Cs5Ta2Nb3O10F10 (Cm) by r2SCAN => shear modulus 24 GPa, elastic modulus (E) 63 GPa
ScGeS<sub>3</sub> (P-31m) by r2SCAN+rVV10 => total magnetic moment per atom 0.0 μB per atom